Calculated properties

Compound; Case; Functional; Remark; Result
isolated slab with 8 metal-atom layers built from bulk P42/nmc ZrO₂ in the (112) orientation; indexed with a = 3.6 Å, b = 3.6 Å, c = 5.2 Å, clean slab biaxially strained by +3%; r2SCAN+rVV10; "not checked against measurements; it may have no barrier to the lower form; only metastable"; "average nearest-neighbour bond length in cation plane 1 counted inwards from the surface (mean of upper and lower faces) 2.045 Å; average nearest-neighbour bond length in cation plane 2 counted inwards from the surface (mean of upper and lower faces) 2.139 Å; average nearest-neighbour bond length in cation plane 3 counted inwards from the surface (mean of upper and lower faces) 2.143 Å; average nearest-neighbour bond length in cation plane 4 counted inwards from the surface (mean of upper and lower faces) 2.178 Å"
freestanding polar orthorhombic (Pmn2_1) HfO₂ (011) slab with 4 cation layers; indices referred to a 3.4 × 5.1 × 3.8 Å cell, clean surfaces, faces labeled by the as-cut polarization; r2SCAN+rVV10; "not checked against measurements; the film left that phase as it relaxed, and what it became depends on the search"; "average bond length d_avg in cation layer 1 counted from the face on the positive side of the polarization 2.106 Å; average bond length d_avg in cation layer 2 counted from the face on the positive side of the polarization 2.121 Å; average bond length d_avg in cation layer 3 counted from the face on the positive side of the polarization 2.121 Å; average bond length d_avg in cation layer 4 counted from the face on the positive side of the polarization 2.106 Å"
free-standing (001) slab of polar orthorhombic (Pca21) Hf₀.₅Zr₀.₅O₂ with 6 cation layers; polar axis [001], Hf planes alternating with Zr planes, adsorbed F⁻ (positive face) and H⁺ (negative face), each at a coverage of 1 per 26 Å²; r2SCAN+rVV10; not checked against measurements; "average bond length d_avg in cation layer 1 counted from the face on the positive side of the polarization 2.059 Å; average bond length d_avg in cation layer 2 counted from the face on the positive side of the polarization 2.146 Å; average bond length d_avg in cation layer 3 counted from the face on the positive side of the polarization 2.141 Å; average bond length d_avg in cation layer 4 counted from the face on the positive side of the polarization 2.141 Å; average bond length d_avg in cation layer 5 counted from the face on the positive side of the polarization 2.140 Å; average bond length d_avg in cation layer 6 counted from the face on the positive side of the polarization 2.100 Å"
free-standing TiO₂ in the rutile structure (P42/mnm, (001) slab, thickness = 16 cation layers); before adsorption; r2SCAN+rVV10; not checked against measurements; "average nearest-neighbour bond length in cation plane 1 counted inwards from the surface (mean of upper and lower faces) 1.820 Å; average nearest-neighbour bond length in cation plane 2 counted inwards from the surface (mean of upper and lower faces) 1.929 Å; average nearest-neighbour bond length in cation plane 3 counted inwards from the surface (mean of upper and lower faces) 1.924 Å; average nearest-neighbour bond length in cation plane 4 counted inwards from the surface (mean of upper and lower faces) 1.942 Å; average nearest-neighbour bond length in cation plane 5 counted inwards from the surface (mean of upper and lower faces) 1.940 Å; average nearest-neighbour bond length in cation plane 6 counted inwards from the surface (mean of upper and lower faces) 1.947 Å"
6-cation-layer free-standing (100) slab of C2/m θ-Al₂O₃; indexed with a = 11.8 Å, b = 2.9 Å, c = 5.6 Å, clean slab biaxially strained by +2%; r2SCAN+rVV10; not checked against measurements; "average nearest-neighbour bond length in cation plane 1 counted inwards from the surface (mean of upper and lower faces) 1.854 Å; average nearest-neighbour bond length in cation plane 2 counted inwards from the surface (mean of upper and lower faces) 1.860 Å; average nearest-neighbour bond length in cation plane 3 counted inwards from the surface (mean of upper and lower faces) 1.861 Å"
free-standing (100) film of 7 cation layers cut from body-centred tetragonal (P42/mnm) GaN; Miller indices referred to a 5.5 × 5.5 × 3.2 Å cell, clean surface; r2SCAN+rVV10; not checked against measurements; "average nearest-neighbour bond length in cation plane 1 counted inwards from the surface (mean of upper and lower faces) 1.896 Å; average nearest-neighbour bond length in cation plane 2 counted inwards from the surface (mean of upper and lower faces) 1.941 Å; average nearest-neighbour bond length in cation plane 3 counted inwards from the surface (mean of upper and lower faces) 1.944 Å; average nearest-neighbour bond length in cation plane 4 counted inwards from the surface (mean of upper and lower faces) 1.945 Å"
substrate-free film of 5 cation planes cut parallel to (100) from a halite-type AlN crystal (Fm-3m); before adsorption; r2SCAN+rVV10; not checked against measurements; "average nearest-neighbour bond length in cation plane 1 counted inwards from the surface (mean of upper and lower faces) 2.011 Å; average nearest-neighbour bond length in cation plane 2 counted inwards from the surface (mean of upper and lower faces) 2.022 Å; average nearest-neighbour bond length in cation plane 3 counted inwards from the surface (mean of upper and lower faces) 2.014 Å"
free-standing (01-11) film of 6 cation layers cut from hexagonal (P-3m1) La2O3; indexed on a 3.9 × 3.9 × 6.1 Å cell, 2×1 cell, with 1 × (O replaced by 2 F) on each face per 55 Å² cell; r2SCAN+rVV10; not checked against measurements; "average nearest-neighbour bond length in cation plane 1 counted inwards from the surface (mean of upper and lower faces) 2.407 Å; average nearest-neighbour bond length in cation plane 2 counted inwards from the surface (mean of upper and lower faces) 2.445 Å; average nearest-neighbour bond length in cation plane 3 counted inwards from the surface (mean of upper and lower faces) 2.447 Å"
free-standing wurtzite (P6_3mc) ZnO(101̄0) slab with 6 cation layers; 2×1 supercell, 2 NH₃ adsorbed on each surface per 34 Å² cell; r2SCAN+rVV10; not checked against measurements; "average nearest-neighbour bond length in cation plane 1 counted inwards from the surface (mean of upper and lower faces) 1.976 Å; average nearest-neighbour bond length in cation plane 2 counted inwards from the surface (mean of upper and lower faces) 1.970 Å; average nearest-neighbour bond length in cation plane 3 counted inwards from the surface (mean of upper and lower faces) 1.969 Å"